DFT results

[DFT-PBEsol] trigonal AlBP2 in P3m1: lowest optical phonon at the zone centre (negative if imaginary) = 119.5 cm⁻¹, mean lattice thermal conductivity at 300 K = 56.65 W/(m K), lattice thermal conductivity across the c axis at 300 K = 59.43 W/(m K), lattice thermal conductivity along the c axis at 300 K = 51.09 W/(m K), mean lattice thermal conductivity at 300 K with a single isotope of each element = 57.44 W/(m K)
[r2SCAN+SOC] monoclinic YAcNa2S4 in P2/m, under 1.5 GPa: volume = 24.2 Å³/atom